First-principles data

Calculations on CaPb2I6 in R-3m, No. 166 with r²SCAN+rVV10 yield an average volume per atom of 41.7 Å³ per atom.
Calculations on Ti3CoBe8 in R3m, No. 160 with r2SCAN meta-GGA yield an average volume per atom of 10.2 Å³ per atom.
Calculations on Sr4P2IBr in R-3m, No. 166 with r²SCAN+rVV10 yield an average volume per atom of 32.7 Å³ per atom.
Calculations on BaGa2UBr8 in P2/m, No. 10 with r²SCAN+U yield an average volume per atom of 39.0 Å³ per atom.